compound & symmetry & case & theory & r_min(Cr–As), charge state q = +1 [Å] & off-centre displacement of the Cr atom at charge +1 [Å] & r_min(Cr–As), charge state q = 0 [Å] & off-centre displacement of the Cr atom at charge 0 [Å] & r_min(Cr–As), charge state q = -1 [Å] & off-centre displacement of the Cr atom at charge -1 [Å] \\
\hline
InAl3As4 & P-43m & point defect Cr_In, ordered alloy & HSE06 & 2.46 & 0.02 & 2.48 & 0.10 & 2.52 & 0.00 \\